Simulation summary

r²SCAN gives Cr5 Nb6 Ni1 [No. 71] a density of states within about 0.4 eV of the Fermi energy of 0.905 states/eV per atom.
r²SCAN gives Ti2TaNbCo4Al4 [Cm] (-3% biaxial strain in the (001) plane) a density of states within about 0.4 eV of the Fermi energy of 0.539 states/eV per atom, an E(ε) − E(0) of 22.92 meV per atom and an average in-plane stress (σxx + σyy)/2 (tensile > 0) of -8.798 GPa.
GGA-PBEsol gives Bi1 Ge1 Se2 Y4 [No. 74] (at a pressure of 1.5 GPa) a density of states within about 0.4 eV of the Fermi energy of 0.286 states/eV per atom.
HSE predicts that Ag3 Ba2 Ga3 Sr1 Y3 [No. 44] has a density of states within about 0.4 eV of the Fermi energy of 0.580 states/eV per atom.